At the ωB97M-V//ωB97X-D3(BJ) level, gaseous Al(PH3)⁻ (triplet, anion of: (phosphine)aluminium) (remark: the singlet is spin-contaminated, so the true gap is probably about twice this) shows a triplet-to-singlet electronic energy change of 0.18 eV.
According to B2GP-PLYP-D3(BJ)//ωB97X-D3(BJ), gaseous WOBr3⁻ (triplet, anion of: tribromooxotungsten) (remark: the singlet is spin-contaminated, so the true gap is probably about twice this) has a triplet-to-singlet electronic energy change of 0.26 eV.
At the PBE0-D3(BJ)//ωB97X-D3(BJ) level, gaseous TiMe⁻ (triplet, anion of: methyltitanium) (remark: the singlet is spin-contaminated, so the true gap is probably about twice this) shows a triplet-to-singlet electronic energy change of 0.45 eV.
At the B2GP-PLYP-D3(BJ)//ωB97X-D3(BJ) level, gaseous CH⁻ (triplet, anion of: methylidyne) (remark: the singlet is spin-contaminated, so the true gap is probably about twice this) shows a triplet-to-singlet electronic energy change of 0.36 eV.
According to PBE0-D3(BJ)//ωB97X-D3(BJ), gaseous MoF3Cl (name: chlorotrifluoromolybdenum) (remark: the singlet is spin-contaminated, so the true gap is probably about twice this) has a triplet-to-singlet electronic energy change of 0.39 eV.
At the PBE0-D3(BJ)//ωB97X-D3(BJ) level, gaseous B(CF3)2⁻ (triplet, anion of: bis(trifluoromethyl)boron) (remark: a ground state's spin is unsure) shows a triplet-to-singlet electronic energy change of 0.16 eV.
At the PBE0-D3(BJ)//ωB97X-D3(BJ) level, gaseous TiF(NMe2) (name: (dimethylamido)fluorotitanium) (remark: the singlet is spin-contaminated, so the true gap is probably about twice this) shows a triplet-to-singlet electronic energy change of 0.40 eV.
According to B2GP-PLYP-D3(BJ)//ωB97X-D3(BJ), gaseous NbF2⁻ (triplet, anion of: niobium difluoride) (remark: the singlet is spin-contaminated, so the true gap is probably about twice this) has a triplet-to-singlet electronic energy change of 0.23 eV.